Simulation summary

monoclinic Ba2LiN4Re (space group P21/m), Tc at the Re position, substitution level 1/4 by HSE06 hybrid DFT (remark: doubtful: two programs disagree under PBEsol) => ΔE_sub 0.86 eV
tetragonal Hg2MgSe5Zn2 (space group I-4m2), Cd at the Zn position, substitution level 1/10 by MACE-MPA-0 (machine-learned potential) => ΔE_sub 0.14 eV
rhombohedral Ga2InLa4 (space group R-3m), Si at the In position, substitution level 1/4 by PET-OMAD-S (machine-learned potential) => ΔE_sub -0.50 eV
Y4SiAs2Se (space group I-4m2), S substituting for As (site 2 of 2), 1 in 8 by DFT (PBEsol) => ΔE_sub -1.38 eV
orthorhombic As2Rb2Sn (space group Ibam), Ge at the As position, substitution level 1/12 by r²SCAN+D3(BJ)-ATM (remark: doubtful: it includes the strain energy of another functional's geometry) => ΔE_sub 1.38 eV
monoclinic Pb5Se2Sn2Te5 (space group Cm), Na at the Pb position (site 5 of 5), substitution level 1/15 by DFT (PBEsol) => ΔE_sub -0.49 eV
alpha-ditantalum carbide, Au at the Ta position, substitution level 1/18 by DFT (PBEsol) => ΔE_sub 3.27 eV
monoclinic C2CsN5 (space group C2/c), B at the C position (2-fold site), substitution level 1/8 by HSE06 hybrid DFT (remark: doubtful: it relaxed to a cell whose proportions differ from the given one's by over 8%) => ΔE_sub 2.05 eV